DFT results

| crystal | symmetry | method | density of states within about 0.2 eV of the Fermi level [states/eV per atom] | mean Fermi velocity [10⁵ m/s] | shear modulus (Hill average) [GPa] | Young's modulus (Hill average) [GPa] | elastic constant C11 [GPa] | elastic constant C12 [GPa] |
|---|---|---|---|---|---|---|---|---|
| MgYPt2 | Fm-3m, no. 225 | DFT-r2SCAN | 0.461 | 8.010 | 21.78 | 61.59 | 139.6 | 108.7 |